ωB97X-D3(BJ) gives the transition state of the gas-phase ligand exchange Zn(CH3)2 + SiH3N(CH3)2 → Zn(N(CH3)2)(CH3) + SiH3CH3 (along the singlet reaction coordinate) a length of the forming Si–C bond of 2.22 Å and a Mayer bond order (MBO) of the Si–C bond being formed of 0.63.
HSE06 ΔSCF predicts that an O atom (bonded to 1 Al at 1.74 Å and 2 Hf at 1.99 to 2.76 Å; 3.2 Å from the defect's centre; 1.3 Å into the amorphous Al2O3 from the interface) at an O vacancy (charge -2; 0.5 Å into the amorphous Al2O3 from the interface) in a stack of bilayer of a-HfO2 on top of a-Al2O3 (remark: atoms' shifts narrowly missed their lab check; one small model of the interface; the band offset between the layers probably has the wrong sign) has an O 1s binding energy shift relative to the average inside the defect-free amorphous HfO2 of -0.35 eV.
r2SCAN+rVV10//rev-vdW-DF2 predicts that adsorbed [Ru(acac)3] on the (0001) surface of ruthenium (acac: acetylacetonate) (remark: the same calculation in rev-vdW-DF2 missed its lab check on binding energies; an adsorbed state has a lower form, perhaps behind a barrier) has a harmonic-oscillator adsorption free energy at 10 Pa, 200 °C of -2.04 eV, a harmonic-oscillator adsorption free energy at 10 Pa, 300 °C of -1.65 eV and a harmonic-oscillator adsorption free energy at 10 Pa, 400 °C of -1.26 eV.
PBEsol on r2SCAN+rVV10 geometries gives a free-standing (111) film of 8 cation layers cut from rhombohedral (R3) HfO2 (indexed on a 5.1 × 5.1 × 5.1 Å cell, bare, faces named by its polarization as cut) (remark: not checked against measurements) a parent-crystal ΔE vs. bulk monoclinic (P21/c) of 192.5 meV per cation.
r2SCAN+rVV10 predicts that tricarbonyl(trimethylenemethane)ruthenium adsorbed on a full inhibitor layer of bis(dimethylamino)dimethylsilane (bound by SiMe2(NMe2)2 → SiC4H12N* + C2H6N*; 1.3 per nm²), less one molecule per cell, on bare (001) face of TiSi2 in the C54 structure (Strukturbericht notation) (surface cell area 1.57 nm²) (remark: the slab has a lower form) has a nearest-neighbor distance from the molecule's C to surface Si of 1.95 Å, a nearest-neighbor distance from the molecule's O to surface Ti of 1.86 Å, a height of the precursor Ru atom above the topmost heavy atom of the undisturbed layer of -0.5 Å and a Bader net charge of the adsorbate of -2.52 e.
r2SCAN+rVV10//rev-vdW-DF2 predicts that the reaction HCl* → Cl* + H* on Al/Ni-terminated NiAl(110) precovered with 8.5 Cl per nm² (0.94 nm² cell) (remark: the same calculation in rev-vdW-DF2 missed its lab check on clean surfaces' barriers; the barrier may be too high, as the path starts above the reactants' lowest state) has an activation energy (E_a) relative to the adsorbed reactant state of 1.03 eV, a reverse E_a relative to isolated adsorbed products of 0.88 eV, a saddle-point energy with respect to the gaseous reactant of 0.88 eV and a transition-state energy relative to that on the clean surface, both referenced to the gas phase of 0.98 eV.
optB88-vdW//rev-vdW-DF2 predicts that dissociative splitting of I2(ads) to 2 I(ads) over Si-terminated NiSi2 (111) (remark: not checked against measurements) has a reaction energy with each species adsorbed separately of -1.88 eV.
ωB97M-V/SMD//B3LYP-D4 with no outer waters predicts that [MoF5(OH)]²⁻ in aqueous solution (spin-1 octahedral complex) has a lowest Wiberg index of any molybdenum–fluorine bond of 0.45, a highest Wiberg bond index (WBI) between Mo and F of 0.55 and a Mo–OH Wiberg bond index of 0.79.
RPBE//r2SCAN+rVV10 gives the reaction Hf* + pyridine(g) → Hf(py)* (py = pyridine) at the added Hf atom (originally bonded to 6 F) on HfF4(100) with one added HfF4 unit (1.52 nm² cell) (remark: not checked against measurements) a ΔE_uptake of the ligand of -0.43 eV.
ωB97M-V/C-PCM//B3LYP-D4 predicts that the aqueous oxidation of the Si-Si bond of SiH2(OH)-Si(SiH3)2GeH3 (a cluster model of SiGe) by peracetic acid (3 further explicit waters, etchant at 1 mol/L, multistep oxidation) (remark: this method missed its lab check; the change with temperature is unreliable) has a common logarithm of the transition-state theory (TST) rate per bond per second in 1 molar etchant at 80 °C of -3.6.
LC-ωPBE-D3(BJ)/SMD//B3LYP-D4 gives the aqueous cleavage of the As-O bond of As(OH)2-OAs(OH)2 (a cluster model of the native oxide of a III-V compound of As) by F⁻ (3 additional explicit water molecules, 1 M etchant, associative mechanism) (remark: this method missed its lab check; the change with temperature is unreliable) a common logarithm of the transition-state theory (TST) rate per bond per second in 1 molar etchant at 80 °C of 1.2.
rev-vdW-DF2//r2SCAN+rVV10 predicts that the reaction Mo(CO)5* + H2 → Mo(CO)5(H2) (which leaves the surface) on amorphous TiO2 with 4.1 OH per nm², carrying the product of Mo(CO)6 → Mo(CO)5* + CO (1.46 nm² cell) (remark: not checked against measurements; one patch of a glass that a learned potential made) has an activation barrier from the adsorbed state of 0.70 eV, a transition-state energy relative to the separated reactants of 0.64 eV, an adsorbed-product state energy with respect to the isolated reactants of 0.13 eV, an overall energy change of reaction from isolated reactants to isolated products of 0.69 eV and a desorption energy of the gaseous by-product of 0.55 eV.
ωB97M-V//ωB97X-D3(BJ) predicts that the dissociative (e,2e) reaction of gas-phase SiH(NCO) leading to neutral Si(NCO) and the H⁺ ion (remark: not checked against measurements) has a reaction threshold energy from thermochemistry at 0 K of 16.59 eV.
ωB97M-V//ωB97X-D3(BJ) predicts that the gas-phase dissociation SnH2Et⁻ → SnH2 + C2H5⁻ (remark: not checked against measurements) has a dissociation energy D_0 of 3.53 eV.
HSE predicts that W at an interstitial site in monoclinic ordered Ga0.125Al0.875N (Cm) (ordered alloy, elemental reference states for all atomic chemical potentials) (remark: a lower state may be missing; an unsure finite-size correction; a hybrid suits this metal reservoir poorly; not checked against measurements) has a defect formation energy at the valence band maximum (q = +5) of 1.24 eV.
r2SCAN+rVV10 gives a shorted capacitor of tetragonal (P4mm) PbTiO3 (001) between Pt(001) electrodes (17 cation planes thick, ending in TiO2, fcc Pt strained to fit the film, abrupt single-domain model, planes counted from the interface that the polarization points away from) (remark: not checked against measurements) a Bader charge averaged over the cations in cation plane 7 of 2.29 e, a Bader charge averaged over the cations in cation plane 8 of 1.43 e, a Bader charge averaged over the cations in cation plane 9 of 2.29 e, a Bader charge averaged over the cations in cation plane 10 of 1.43 e, a Bader charge averaged over the cations in cation plane 11 of 2.29 e and a Bader charge averaged over the cations in cation plane 12 of 1.43 e.
r2SCAN+rVV10 gives a metal–ferroelectric–metal stack (P4mm PbTiO3 (001) film, VN (001) electrodes, short-circuited) (17 cation planes thick, ending in PbO, rock-salt VN strained to fit the film, abrupt single-domain model, at the interface that the polarization points toward) (remark: not checked against measurements; the electrode is strained by up to 5.3%) an interplanar distance from the film's interfacial cation layer to the nearest electrode plane of 2.72 Å, a buckling of the interfacial electrode plane of 0.36 Å, a σ_Bader (electrode half next to the interface) of 1.25 e/nm², an average Bader charge per O atom in the film's outermost O layer of -1.18 e and a height of the film's outermost O atom relative to its last cation plane of -0.34 Å.
rev-vdW-DF2 + harmonic transition-state theory gives inward migration of atomic boron at the (111) surface of rhodium (1.8 B atoms per nm², from the lowest-energy adsorption site to the lowest-energy subsurface site at depth ≤ 2.15 Å) (remark: not checked against measurements) a log₁₀[k(200 °C)/s⁻¹] of -0.8, a log₁₀[k(300 °C)/s⁻¹] of 1.6 and a log₁₀[k(400 °C)/s⁻¹] of 3.3.
r2SCAN+rVV10 predicts that bis(ethylcyclopentadienyl)ruthenium adsorbed on a full inhibitor layer of ethanol (bound by EtOH + OH* → C2H5O* + H2O; 5.6 per nm²), less one molecule per cell, on Cu2O(100) with 5.6 bridging OH/nm² (model of native copper oxide) (surface cell area 1.43 nm²) (remark: not checked against measurements) has a non-dissociative adsorption energy (negative if bound) of -0.77 eV.
r2SCAN+rVV10 predicts that CO2 on amorphous Al2O3 (7.2 F per nm²) (undissociated, 0.90 molecules/nm²) (remark: one small patch, and a learned potential made the glass; the surface is metastable, as it has a lower form) has a Bader charge on the adsorbate (net, positive for electron loss) of 0.01 e and an E_vac(after adsorption) − E_vac(before adsorption) of -0.58 eV.
HSE06 on r2SCAN geometries predicts that a Ga atom (bonded to 5 O; to 4 O without the defect; 3.66 Å from the defect) at interstitial H (charge -1; as H on metal; nearest metals Ga at 1.6 Å, Zn at 1.7 Å, Ga at 2.5 Å, Ga at 3.0 Å and In at 3.0 Å) in amorphous multicomponent oxide with In, Ga and Zn cations in a mole ratio of 2:3:1 (remark: such values missed their lab check; a learned potential made the glass; usually not the lowest form at this charge; includes a lasting rearrangement of the glass) has a ⁷¹Ga quadrupole coupling C_Q (eQV_zz/h) of 28.0 MHz.
ωB97M-V//PBE0-D3(BJ) predicts that gaseous ZnI has a ground-state 2S+1 of 2.
HSE predicts that Ge substituting for P in cubic gallium phosphide (defect charge of -1) has a Ge self-force constant (same in all directions) of 14.1 eV/Å².
PBE0-D3(BJ)//ωB97X-D3(BJ) predicts that the reactant adduct in the vapor-phase ligand-exchange step Pt(CH2CHCH2)2 + Zn(C2H5)2 → Pt(CH2CHCH2)(C2H5) + Zn(CH2CHCH2)(C2H5) (singlet spin state) (remark: not checked against measurements) has an enthalpy at 298 K with respect to the infinitely separated reactants of -33.8 kJ/mol.